Simulation summary

Formula	Symmetry	Case	Functional	Remark	Result	experiment
cubic CsKMnF6	F-43m	-	MACE-MPA-0 (machine-learned potential)	-	lowest q = 0 optical phonon frequency ν_opt (minus sign if imaginary) 61.03 1/cm	-
fcc Ti	-	-	PBE	-	D(E) averaged from about 0.2 eV below to about 0.2 eV above E_F 1.718 states/eV per atom; mean magnitude of the group velocity on the Fermi surface 3.391 10⁵ m/s; polycrystalline shear modulus in the Voigt-Reuss-Hill approximation 37.71 GPa; aggregate Young's modulus Y (VRH) 101.3 GPa; single-crystal elastic constant C11 133.3 GPa; single-crystal elastic constant C12 94.80 GPa	Ti (P63/mmc): shear modulus = 45 GPa (298 K, annealed), Young's modulus = 115.7 GPa (293 K)
tetragonal ordered In0.125Ga0.75Al0.125N	P-42m	under biaxial strain of -2.4% in the (001) plane	PBE	-	cell volume per atom 11.8 Å3/atom	-
tetragonal PbTiO3	P4mm	-	GW (G0W0 from LDA)	-	calculated band gap E_g 3.53 eV	-
SnPt2S6	P-31m	+2% biaxial strain in the (0001) plane, other dimensions held	GW (G0W0 from PBE)	-	calculated min. direct gap 1.698 eV	-
rhodochrosite (MnCO3)	-	under biaxial strain of -3% in the (0001) plane	PBE	-	length of lattice vector a 4.661 angstrom; c-axis lattice parameter 16.31 angstrom; mass per unit volume 3.731 g/cm³; average nearest-neighbor distance ⟨d_NN⟩ 1.472 angstrom; minimum first-shell distance around C 1.296 angstrom; distance from carbon to the furthest atom in its first coordination sphere 1.296 angstrom	unstrained MnCO3 (rhodochrosite, R-3c): a = 4.74 Å, density = 3.6992 g/cm³ (X-ray)
tetragonal SrMgNi4O8	I-4m2	(100)-layered antiferromagnetic order	PBEsol	-	cell volume per atom 12.3 Å3/atom	-
tetragonal ordered Zr0.5Hf0.5O2	P4/mmm	-	HSEsol	-	calculated band gap E_g 4.83 eV	-
trigonal VTa2NbN4	P3m1	-	rev-vdW-DF2	doubtful: it includes the strain energy of another functional's geometry	enthalpy of formation -0.93 eV/atom	-
rhombohedral TiCrC2	R-3m	under biaxial strain of +0.8% in the (0001) plane	PBEsol	-	cell volume per atom 9.0 Å3/atom	-
Fe2PtPd5	P4/mmm	-	PBEsol	-	DOS spin polarization near E_F -48.17 %; largest local magnetic moment (spin contribution) 3.246 μB	-
rhombohedral ordered InTe0.125S0.125Se0.75	R3m	under biaxial strain of -2% in the (0001) plane	PBE+D3(BJ)	-	cell volume per atom 29.0 Å3/atom	-